tungsten trisulphide (Pmma) was studied in r²SCAN, where its formation energy equals -0.20 eV/atom.